{"formula": "cubic AsNa6O8P", "sg": "P23", "case": "at 7.5 GPa", "xc": "GGA-PBE", "volume [Å³ per atom]": 12.6}
{"formula": "Na2NiCl4", "sg": "I41/amd", "case": "spins ferromagnetic", "xc": "GGA-PBEsol", "volume [Å³ per atom]": 22.6}
{"formula": "InAgO", "sg": "P4/mmm", "xc": "r²SCAN", "volume [Å³ per atom]": 17.4}
{"formula": "Nb2W3", "sg": "Fmmm", "case": "-3% biaxial strain in the (001) plane", "xc": "PET-MAD-S 1.6 (machine-learned potential)", "volume [Å³ per atom]": 16.1}